Computed values

Σ5 (001) twist bicrystal of bcc W with C at the interface, interstitial, 1.99 solute atoms per nm² / r2SCAN meta-GGA / shortest C-W distance: 2.13 Å / Bader charge of the C solute: -1.64 e / expansion normal to the boundary, relative to the clean one: 0.04 Å
HfSiO4 (I41/amd), F on O's site next to Y on Hf's site, charge 0, Cs symmetry, local vibrational mode: the only one, mainly a stretch of Si-F, in a phonon gap / r2SCAN meta-GGA / share of the mode's kinetic energy (on the defect's F): 0.59 / share of the mode's kinetic energy (on a Si 1.65 Å from the defect's F): 0.34 / angle of the motion from the c axis (for the defect's F): 61 degrees
amorphous In-Ga-Zn oxide (In:Ga:Zn = 1:4:1), In atom (bonded to 6 O; 2.38 Å from the defect) at an O vacancy (charge +2; the missing O was bonded to 3 In and 1 Ga; nearest metals In at 2.4 Å, In at 2.5 Å, In at 2.5 Å, Ga at 2.5 Å and Ga at 3.2 Å) / r2SCAN meta-GGA (remark: such values missed their lab check, which had only other elements; a learned potential made the glass; includes a lasting rearrangement of the glass) / quadrupole coupling C_Q of ¹¹⁵In: -207 MHz / field-gradient asymmetry η: 0.55
hydroxylated rutile SnO₂(110) with 4.7 terminal and 4.7 bridging OH groups per nm², reaction O-ZnMe* + H2O → O-Zn(OH)* + CH4 (co-reactant's ligand exchange; following O-H* + ZnMe2 → O-ZnMe* + CH4; the grafted Zn is bonded to one O and one OH of the surface), 1.29 nm² cell / transition-state theory on HSE06-D3(BJ)//r2SCAN+rVV10 (remark: r2SCAN+rVV10 missed its lab check on barriers; sensitive to the slab's thickness) / log10 of the rate constant of crossing the barrier in s⁻¹ (from the adsorbed state, 300 °C): 3.1 / log10 of the rate constant of crossing the barrier in s⁻¹ (from the adsorbed state, 400 °C): 4.5
α-cristobalite SiO2(101) with 4.9 single silanols per nm², band of the antisymmetric deformation of CH3 bonded to C (12 modes per cell) at the reacting site after the step O-H* + Hf(OiPr)4 → O-Hf(OiPr)3* + iPrOH, 1.6 nm² cell / rev-vdW-DF2 (remark: such values missed their lab check in r2SCAN+rVV10; the product may have lower forms) / harmonic wavenumber (intensity-weighted mean): 1440 cm-1
RuO2 (P42/mnm), cleavage on the (101) plane, rutile-type structure, cut between atomic planes 0.99 Å apart, with O outermost on both sides / r2SCAN meta-GGA (remark: not checked against measurements) / relaxed work of separation (both faces together, in the 1×1 cell): 3.10 J/m²
amorphous ternary oxide containing gallium and zinc in a mole ratio of 1 to 1, Ga atom (bonded to 4 O; 2.97 Å from the defect) at an O vacancy (charge 0; the missing O was bonded to 1 Ga and 3 Zn; nearest metals Zn at 1.6 Å, Ga at 1.6 Å, Zn at 1.8 Å, Ga at 3.0 Å and Zn at 3.0 Å) / LAK on r2SCAN geometries (remark: such values missed their lab check; a learned potential made the glass) / quadrupole coupling C_Q of ⁷¹Ga: 20.4 MHz
Mo–O bond-breaking step in the wet etching of MoO₃ (modeled by the MoO₂(OH)-OMoO₂OH cluster) by aqueous HO₂⁻ with retention of the etchant's O–O bond, 3 further explicit waters, etchant at 1 mol/L, a path on which the metal first binds the new group / ωB97M-V/C-PCM//B3LYP-D4 (remark: this method missed its lab check; the metal has fewer neighbors than in many solids, so may react far more easily than its film; the metal may hold too few waters; ωB97M-V's barriers on metals are below measured ones; forms with a further bridge, which can be much lower, were left out) / Gibbs energy barrier at 25 °C (largest rise from the reactants or any minimum reached first): 52.9 kJ/mol / log10 of the Eyring rate per bond in s⁻¹ (25 °C, 1 mol/L of etchant): 3.5